| formula | symmetry | system | theory | remark | result |
|---|---|---|---|---|---|
| BaSiO3 | P212121 | +2.4% biaxial strain in the (001) plane | r²SCAN | doubtful: two programs disagree under PBEsol | ΔE vs. the undeformed cell 6.951 meV/atom |
| monoclinic ordered CdSe0.75Te0.25 | Cm, No. 8 | +1.2% biaxial strain in the (100) plane | MACE-MPA-0 (machine-learned potential) | - | ΔE vs. the undeformed cell 1.978 meV/atom; average of the two in-plane principal stresses (tension taken as positive) 0.820 GPa |